DFT results

[PBEsol] amorphous SiO₂ surface model (OH coverage = 4.1 nm⁻²), band of the antisymmetric Si-O stretch of O bonded to two Si (one mode per cell) at the reacting site before the step O-H* + O-SiCl3* → (O)2SiCl2* + HCl (earlier: SiCl4 binds at O-H and loses Cl as HCl), 1.5 nm² supercell (remark: one small patch, and a learned potential made the glass): mean length of the stretching bonds = 1.638 Å